First-principles data

Within r2SCAN+rVV10, Ba3TaAs3O [Pnma] is found to have a formation energy per atom of -1.70 eV per atom. Within r2SCAN+rVV10, Na2PdH4 [I4/mmm] is found to have a magnetic moment of 0.00 μ_B/atom. Li2CuBSb2 [P-4m2] was studied in r2SCAN, where its atomic volume equals 16.5 Å³/atom. Within r2SCAN+rVV10, Rb4InP2I [R-3m] is found to have a density of 3.28 g/cm³, an energy relative to the most stable decomposition products of 97 meV/atom and a cohesive energy of the solid of 2.52 eV per atom. HfOS [R-3m] was studied in HSE06, where its calculated E_g equals 3.44 eV. Ti3HgC [Pm-3m] was studied in PBEsol with the coupling to phonons, where its electronic heat capacity coefficient γ_el equals 11.71 mJ/(mol K²). NaSr4 [P63/mmc] was studied in r2SCAN, where its lowest principal value of ρ_e-ph at 300 K from the r2SCAN functional equals 14.82 micro-ohm cm, its resistivity anisotropy ρ_max/ρ_min (r2SCAN) equals 1.44, its Ziman resistivity ρ_e-ph at T = 77 K (r²SCAN) equals 4.26 micro-ohm cm, its phonon-limited temperature coefficient of resistivity α (r2SCAN, 300 K) equals 0.34 % per K, its τ_Drude (300 K, r2SCAN) equals 33.5 fs and its r2SCAN plasma frequency equals 2.81 eV. Within r2SCAN, YCd3 [Pm-3m] is found to have a magnetic moment of 0.00 μ_B/atom. Within r2SCAN+D4, Hg3Sb2F12 [P-1] is found to have an atomic volume of 18.6 Å³/atom. K2Zn2O3 [P21/c] was studied in r2SCAN+rVV10, where its calculated E_g equals 2.02 eV. Sr2ThS3 [C2/m] (wavelength: 633, thickness: 200) was studied in PBEsol, from the optical spectrum, where its free-carrier plasma frequency ω_p equals 3.61 eV. Within r2SCAN, Ho2MgZrAs4 [P4/mmm] (remark: 4f moments left out) is found to have a magnetic moment of 0.00 μ_B/atom.